Simulation summary

Task: estimate the r²SCAN result for Ag5F8 (C2/m) (remark: has imaginary modes; may be too low, without LO-TO splitting).
Answer: high-frequency edge of the phonon DOS 503 cm-1

Q: What does r²SCAN+U give for In2Nb6VCl18 (R-3)?
A: The high-frequency edge of the phonon DOS is 367 cm-1, the average phonon wavenumber is 188 cm-1, the Debye characteristic temperature from the first moment of the phonon spectrum is 361 K, the largest frequency gap in the phonon band structure is 24 cm-1, the E_ZPE is 35.0 meV/atom and the constant-volume specific heat (Cv, 298 K) is 0.420 J/(g K).

Task: estimate the r²SCAN+U result for α-CrPO4-type SrCo2FeP3O12.
Answer: high-frequency edge of the phonon DOS 1172 cm-1, highest long-wavelength LO phonon frequency ωLO 1167 cm-1, average phonon wavenumber 466 cm-1, Debye characteristic temperature from the first moment of the phonon spectrum 893 K, largest frequency gap in the phonon band structure 210 cm-1 and E_ZPE 86.6 meV/atom

Q: What does r²SCAN+rVV10 give for sphalerite-type CdTe?
A: The high-frequency edge of the phonon DOS is 166 cm-1, the highest long-wavelength LO phonon frequency ωLO is 166 cm-1, the average phonon wavenumber is 101 cm-1, the Debye characteristic temperature from the first moment of the phonon spectrum is 194 K, the largest frequency gap in the phonon band structure is 0 cm-1 and the E_ZPE is 18.8 meV/atom.
Measurements on it find a zone-centre LO phonon of 169 cm⁻¹ (zincblende) and a Debye temperature of 160 K (calorimetric, limit T to 0 K).

Q: What does r²SCAN+U give for V3CoO8 (P1)?
A: The high-frequency edge of the phonon DOS is 1026 cm-1, the highest long-wavelength LO phonon frequency ωLO is 1019 cm-1, the average phonon wavenumber is 396 cm-1, the Debye characteristic temperature from the first moment of the phonon spectrum is 759 K, the largest frequency gap in the phonon band structure is 32 cm-1 and the E_ZPE is 73.6 meV/atom.

Q: What does r²SCAN+U give for GaCrSbO6 (P42nm)?
A: The high-frequency edge of the phonon DOS is 794 cm-1, the average phonon wavenumber is 408 cm-1, the Debye characteristic temperature from the first moment of the phonon spectrum is 783 K, the largest frequency gap in the phonon band structure is 0 cm-1, the E_ZPE is 75.9 meV/atom and the constant-volume specific heat (Cv, 298 K) is 0.475 J/(g K).

Task: estimate the r²SCAN result for Ca2CdP2 (Cmc21).
Answer: high-frequency edge of the phonon DOS 341 cm-1, highest long-wavelength LO phonon frequency ωLO 341 cm-1, average phonon wavenumber 181 cm-1, Debye characteristic temperature from the first moment of the phonon spectrum 347 K, largest frequency gap in the phonon band structure 0 cm-1 and E_ZPE 33.7 meV/atom

Task: estimate the r²SCAN result for ordered CdSiAs0.5P1.5 (C2).
Answer: high-frequency edge of the phonon DOS 497 cm-1, highest long-wavelength LO phonon frequency ωLO 497 cm-1, average phonon wavenumber 246 cm-1, Debye characteristic temperature from the first moment of the phonon spectrum 473 K, largest frequency gap in the phonon band structure 64 cm-1 and E_ZPE 45.8 meV/atom